missing N atom near the interface of a HfO<sub>2</sub> film on GaN(0001), 6.2 Å into the GaN from interface 2, the N face, (000-1), of GaN against HfO2, at a site bonded to 4 Ga; HSE06 hybrid DFT (remark: one site in one model; shallow levels aren't counted); stable charge with the Fermi level at the VBM of GaN 3 e; stable charge with the Fermi level at the CBM of GaN -1 e
(V_O + Cl) near the interface of polar-oriented GaN with overlying SiO<sub>2</sub>, 0.7 Å into the amorphous SiO2 from interface 1, the Ga face, (0001), of GaN against SiO2; r2SCAN meta-GGA (remark: one site in one model; shallow levels aren't counted; includes a wider rearrangement of the stack); stable charge with the Fermi level at the VBM of GaN 1 e; stable charge with the Fermi level at the CBM of GaN -1 e
interstitial O in the near-interface region of the Al<sub>2</sub>O<sub>3</sub>/GaN(0001) system, 5.9 Å into the GaN from interface 1, the Ga face, (0001), of GaN against Al2O3, bonded to 4 Ga at charge +2, bonded to 3 Ga + 1 N at charge 0; TASK (remark: one site in one model; shallow levels aren't counted; includes a wider rearrangement of the stack; the defect moves or rebonds away from this site); stable charge with the Fermi level at the VBM of GaN 2 e; stable charge with the Fermi level at the CBM of GaN 0.00 e
(V_N + F) near the interface of polar-oriented GaN with overlying Si<sub>3</sub>N<sub>4</sub>, 3.4 Å into the amorphous Si3N4 from interface 1, the Ga face, (0001), of GaN against Si3N4; HISS (remark: one site in one model; shallow levels aren't counted); stable charge with the Fermi level at the VBM of GaN 2 e; stable charge with the Fermi level at the CBM of GaN 0.00 e
interstitial O in the near-interface region of the Al<sub>2</sub>SiO<sub>5</sub>/GaN(0001) system, 5.4 Å into the GaN from interface 2, the N face, (000-1), of GaN against Al2SiO5, bonded to 4 Ga at charge +2, bonded to 3 Ga at charge -2; HSE06 hybrid DFT (remark: one site in one model; shallow levels aren't counted; includes a wider rearrangement of the stack; the defect moves or rebonds away from this site); stable charge with the Fermi level at the VBM of GaN 2 e; stable charge with the Fermi level at the CBM of GaN -2 e
near-interface V_Al in a pseudomorphic Al<sub>0.25</sub>Ga<sub>0.75</sub>N/GaN(0001) heterostructure, 1.6 Å into the Al0.25Ga0.75N from interface 1, the Ga face, (0001), of GaN against Al0.25Ga0.75N, at a site bonded to 4 N; HSE06 hybrid DFT (remark: one site in one model; shallow levels aren't counted; the defect moves or rebonds away from this site); stable charge with the Fermi level at the VBM of GaN 4 e; stable charge with the Fermi level at the CBM of GaN -3 e
near-interface V_N in a pseudomorphic Al<sub>0.5</sub>Ga<sub>0.5</sub>N/GaN(0001) heterostructure, 6.0 Å into the Al0.5Ga0.5N from interface 1, the Ga face, (0001), of GaN against Al0.5Ga0.5N, at a site bonded to 2 Al + 2 Ga; HISS (remark: one site in one model; shallow levels aren't counted); stable charge with the Fermi level at the VBM of GaN 3 e; stable charge with the Fermi level at the CBM of GaN 0.00 e